At the r2SCAN+rVV10 with HSE06 band edges level, Pnma MoO3(100) on Fm-3m Cs2TeBr6(100) shows a VBO (MoO3 − Cs2TeBr6) of -2.46 eV and a CBO (MoO3 − Cs2TeBr6) of -1.70 eV.